DFT results

Q: What does PBEsol give for Cu2CdSnO4 [P-3m1] (+1.2% shear strain between [1-100] and [11-20])?
A: The mean distance to the nearest neighbour is 1.898 Å, the shortest distance from O to its first shell of neighbours is 1.753 Å and the longest distance from O to its first shell of neighbours is 1.851 Å.